First-principles data

When the (001) surface plane of BeGeTe4Tl2 [No. 121] (13.1 Å slab) is calculated with PBEsol, the specific surface energy is 0.56 J/m2.
When a neutral Sc vacancy in LaSc2Ga2 [I4/mmm] (25-atom cell, from the pure elements) is calculated with MACE-MPA-0 (machine-learned potential), the formation enthalpy is 1.53 eV.
We ran WC on C3CrTaZr [No. 44] and found that its N(E) within ~0.2 eV of E_F is 0.431 states/eV per atom, its spin polarization around the Fermi energy is 44.59 % and its maximum atom-resolved spin moment is 2.260 Bohr magnetons.
We ran r2SCAN on a neutral Cs vacancy in Cs2V5O13 [I4mm] (40-atom cell) and found that its average outward displacement of the defect's nearest neighbors is 0.018 angstrom and its largest host-atom relaxation distance is 0.075 angstrom.
We ran r2SCAN+SOC on the (100) surface plane of GeLaTa [No. 129] (10.1 Å slab) and found that its N(E) within ~0.2 eV of E_F is 0.903 states/eV per atom.
We ran r2SCAN on Ac2SeTeH2 [P-3m1] and found that its atomic volume is 23.8 Å3/atom.
We ran HSE06 on a neutral native Ag interstitial (Ag_i) in Ag3Al4MgSr2 [No. 115] (30-atom cell, chemical potentials of the pure elements) (remark: doubtful: it includes the strain energy of another functional's geometry) and found that its formation enthalpy is 1.24 eV.
When CuF2O2Pb2 [No. 69] is calculated with v2-sregTM, the N(E) within ~0.4 eV of E_F is 0.277 states/eV per atom.
We ran r2SCAN+D3(BJ)-ATM on Ca substituting for Mg (site 1 of 2) in Mg2MoInO6 [R3] (1 in 8) (remark: doubtful: the cell isn't fully relaxed) and found that its net magnetic moment of the simulation cell (spin only) is 4 Bohr magnetons and its maximum atom-resolved spin moment is 0.689 Bohr magnetons.
When TiMoSTe3 [P3m1] is calculated with HSE06 (remark: doubtful), the calculated widest gap in the density of states around E_F is 0.444 eV and the calculated energy gap between occupied and unoccupied states is 0.444 eV.
We ran r2SCAN+D4 on a neutral native La interstitial (La_i) in Au6LaSi2 [No. 123] (36-atom supercell) and found that its N(E) within ~0.4 eV of E_F is 0.338 states/eV per atom.
When a Ru substitutional on Cd (RuCd) in chalcopyrite As2CdSi (1 out of 10) is calculated with PBEsol (remark: doubtful: the moment doesn't fit the electron count, so bands are partly filled on this k-mesh), the net magnetic moment of the simulation cell (spin only) is 1.702 Bohr magnetons and the maximum atom-resolved spin moment is 0.703 Bohr magnetons.
When Ca2Pt6Si3 [No. 157] is calculated with HSE12, the N(E) within ~0.4 eV of E_F is 0.271 states/eV per atom.
We ran r2SCAN+D3(BJ)-ATM on a Hf substitutional on La (HfLa) in LaScZn2 [No. 123] (1 out of 8) and found that its substitution energy is 1.06 eV.
When Hf2TaSe6 [R-3] is calculated with r2SCAN+rVV10 (remark: doubtful: it includes the strain energy of another functional's geometry), the formation enthalpy is -1.30 eV/atom.
When Al8As3PSb4 [C2] is calculated with SevenNet-0 (machine-learned potential), the G_Hill is 23.87 GPa, the aggregate Young's modulus Y (VRH) is 63.44 GPa, the max. Γ phonon freq. (computed cell) is 354.6 cm⁻¹, the enthalpy of mixing ΔH_mix from the I-42d end members Al2AsSb and Al2PSb is 2.136 meV atom⁻¹, the ν_VRH is 0.329 and the Vickers hardness predicted by an empirical model is 3.605 GPa.
When the (010) surface of Y6RhZn5 [Cmmm] (14.8 Å film) is calculated with HISS, the N(E) within ~0.2 eV of E_F is 0.538 states/eV per atom.
When the (010) surface plane of AuCoHf2 [No. 11] (6.2 Å slab) is calculated with rMS-RPBEl (remark: doubtful: it includes the strain energy of another functional's geometry), the specific surface energy is 2.03 J/m2.
We ran HSEsol on the (10-10) surface plane of AuScSn [No. 186] (3.9 Å slab) (remark: doubtful: it includes the strain energy of another functional's geometry) and found that its specific surface energy is 1.53 J/m2.
We ran vdW-DF2 on Ir substituting for Pt (site 1 of 3) in PtS [P42/m] (1 in 16) (remark: doubtful: the moment doesn't fit the electron count, so bands are partly filled on this k-mesh) and found that its net magnetic moment of the simulation cell (spin only) is 0.790 Bohr magnetons and its maximum atom-resolved spin moment is 0.450 Bohr magnetons.
When a Si substitutional on Ga (SiGa) in F6GaTl [No. 148] (1 out of 4) is calculated with LDA (remark: doubtful: it includes the strain energy of another functional's geometry), the substitution energy is -2.72 eV.
When the (110) surface plane of Pb3SeSn2Te4 [No. 139] (6.3 Å slab) is calculated with r2SCAN+rVV10, the electron affinity is 3.39 eV.
We ran PET-OMat-S (machine-learned potential) on GaMg2SnSr2 [No. 26] and found that its bulk modulus B_0 is 33 GPa.
We ran BEEF-vdW on Ge substituting for Co in Co2HfSi2 [I4/mmm] (1 in 10) and found that its substitution energy is 2.61 eV.